Simulation summary

TASK predicts that a regular N atom (as a self-trapping site) near the interface of SiO2 on Si3N4 (distance to interface 1 = 3.1 Å, in a-Si3N4, Si coordination number 3) (remark: one site in one model; the same calculation in HSE06 missed its lab check) has an E(0/-1) − EV, with EV of amorphous Si3N4 of 2.92 eV.